Calculated properties

* reaction Al(CH3CH(CH2)CH3)3* → Al(CH3CH(CH2)CH3)2* + CH3CH(CH2)CH3* on Al-terminated RuAl(100) precovered with 1.2 dmbd per nm², 1.61 nm² cell, dmbd: 2,3-dimethylbutadiene: harmonic transition-state theory on RPBE//rev-vdW-DF2 (remark: any barrier to entering the layer is left out; may be too fast, as any rise to the separated fragments isn't counted) log10 γ (reaction probability per gas-phase collision with the surface, no blocking by the layer, 300 °C) -30.6
* amorphous InZnO_x (In/Zn = 1/5), O atom (bonded to 1 In and 3 Zn; 3.96 Å from the defect) at an O vacancy holding one H (charge -1; as H on metal; the missing O was bonded to 1 In and 3 Zn; nearest metals Zn at 1.9 Å, Zn at 2.0 Å, Zn at 2.1 Å, In at 2.6 Å and Zn at 3.1 Å): LAK on r2SCAN geometries (remark: such values missed their lab check; a learned potential made the glass; metals trap two of the electrons, and in HSE06 such forms are almost never as stable as charge +1) ¹⁷O quadrupolar coupling constant C_Q 1.63 MHz
* Ta at the Rh(111)/N-terminated wurtzite AlN(000-1) coincidence interface, most compressed Rh site substituted (one solute per 0.75 nm²), 4:3 commensurate cells, misorientation 30°, AlN strains -0.1% and -0.1%: r2SCAN (remark: not checked against measurements; an idealized interface, with no sites tried inside the AlN) segregation energy relative to a substitutional site in bulk Rh (negative = favorable segregation) -0.09 eV
* Sc–N bond cleavage in Sc(OH)F(H2O)-NHSc(OH)2(H2O) (a cluster model of ScN) by HF together with H3O⁺ in aqueous solution, with 3 extra waters treated explicitly, 1 mol L⁻¹ preassembled etchant, metal first coordinates the incoming group: PBE0-D3(BJ)/SMD//B3LYP-D4 (remark: this method missed its lab check; the change with temperature is unreliable; the metal has fewer neighbors than in many solids, so may react far more easily than its film; the metal may hold too few waters; ωB97M-V's barriers on metals are below measured ones; forms with a further bridge, which can be much lower, were left out) log10 of the Eyring rate constant per bond (s⁻¹) at 80 °C and 1 M preassociated etchant 5.7
* Cu (Fm-3m), Ni_Cu–P_Cu defect pair, 108-site cell, d_pair = 3.61 Å, site-to-site distance 3.57 Å, 4 host neighbors in common: r2SCAN relaxation volume change ΔV_rel on pairing -0.1 Å^3, maximum displacement d_max of the host atoms 0.03 Å, Bader charge on Ni -0.07 e, minimum Ni-Cu distance 2.50 Å, Ni off-site displacement 0.03 Å, Bader charge on P -0.56 e
* zinc-blende InP (F-43m), nearest-neighbor Si_{In}–O_{P} pair, charge +2, Cs symmetry, local vibrational mode: the highest of 7 found about its light atoms, mainly a stretch of Si-O: r2SCAN (remark: the defect has a further local mode, which wasn't calculated) harmonic ¹⁶O → ¹⁸O isotope shift for the defect O atom -30.6 cm-1, ²⁸Si→³⁰Si isotope shift of the harmonic frequency for the defect's Si atom -10.8 cm-1
* amorphous GaZnO_x (Ga/Zn = 1/2), Zn atom (neighbours O at 1.94, 2.02 and 2.04 Å; nearest metal Zn at 2.61 Å; 2.03 Å from the defect) with the most spin in its sphere at an O vacancy holding one H (charge 0; as H on metal; the missing O was bonded to 1 Ga and 3 Zn; nearest metals Ga at 2.0 Å, Zn at 2.0 Å, Zn at 2.3 Å, Zn at 2.4 Å and Ga at 3.6 Å): LAK on r2SCAN geometries (remark: not checked against measurements; a learned potential made the glass; the isotropic part lacks core polarization; this form is never the stable one in HSE06) a_iso(⁶⁷Zn) 379 MHz, ⁶⁷Zn hyperfine principal value (smallest in magnitude) 365 MHz, principal ⁶⁷Zn HFCC (middle in magnitude) 365 MHz, principal ⁶⁷Zn HFCC (largest in magnitude) 405 MHz
* amorphous HfO2 with 6.7 OH per nm², then modified (added HF: 0.8 per nm²), recoil ejection of F from the surface, momentum imparted along the outward normal to F lying 0.48 Å below the uppermost atom and held to the surface by 1 F-Hf bond, 1.19 nm² surface cell at 0 K: r2SCAN+rVV10 on r2SCAN geometries (remark: not checked against measurements; a learned potential made the glass) unrelaxed removal energy of neutral F (all atoms fixed) 7.39 eV
* In(CH3)(NH2)2 + NH3 → In(NH2)3 + CH4 (gas-phase protonolysis): ωB97X-D3(BJ) r(In–C) of the reacting bond in the first reactant 2.13 Å, In-C Mayer BO (reacting bond, reactant 1) 1.06, Hirshfeld charge q_In in reactant 1 0.65 e, r(H-N) for the reacting bond of reactant 2 1.01 Å, MBO of the reacting H–N bond in reactant 2 1.00
* reconstructed OH-terminated amorphous Al2O3, recoil ejection of H from the surface, outermost H atom with 1 H-O bond to the surface, recoil along the outward surface normal, 1.11 nm² cell, 0 K: r2SCAN (remark: a learned potential made the glass) bond length d_H–O to the substrate before the impulse 0.97 Å, Bader effective charge of the struck hydrogen atom before momentum transfer 0.65 e, mean Bader charge on the bonded O neighbors before the kick -1.44 e
* substitutional F at the O site in a-InGaZnO with In:Ga:Zn = 1:3:6, fourfold O site in the pristine host with Ga at 1.93 Å and Zn at 1.96, 1.99 and 2.05 Å, EF = EC, ½F2 and ½O2 as references: HSE06 (relaxed in HSE06) (remark: a learned potential made the glass; not checked against measurements; one site in one model; includes a lasting rearrangement of the glass) defect formation energy, q = +1 -0.94 eV
* rutile TiO2 with 4 Ti replaced by P, plus 1 Ti vacancy, per 16 formula units, most stable of the configurations tested, unstressed P1 structure, axes as in ideal rutile with a ≤ b: r2SCAN+rVV10 (remark: not checked against measurements; the rutile cell can't hold a distortion that may lower it; the cell is polar, so this may be a frozen ferroelectric's response; undoped rutile TiO2 comes out much too soft; includes local shifts around the defects) ionic polarization calculated from formal charges 26.0 μC cm⁻²